- the reaction BH3* → BH2* + H* on Ru(10-15) precovered with 1.8 acac per nm², 1.69 nm² cell, acac: acetylacetonate: r2SCAN+rVV10//rev-vdW-DF2 (remark: the same calculation in rev-vdW-DF2 missed its lab check on clean surfaces' barriers; the barrier may be too high, as the path starts above the reactants' lowest state; the clean surface's cell may differ in width) transition-state destabilization relative to the clean surface, both energies referenced to the gas (positive = less stable) 0.34 eV
- reaction MoCp(CO)2(NO)* → Mo(CO)2(NO)* + (Cp)* on Mo(321) precovered with 10.8 O per nm², cell cross-section 1.67 nm^2: r2SCAN+rVV10//rev-vdW-DF2 (remark: the same calculation in rev-vdW-DF2 missed its lab check on clean surfaces' barriers; the surface itself rearranges; the layer rearranges into a higher form than its reference, and a lower one may exist; only an estimate, as no saddle converged; the clean surface's value is doubtful) transition-state destabilization relative to the clean surface, both energies referenced to the gas (positive = less stable) 4.76 eV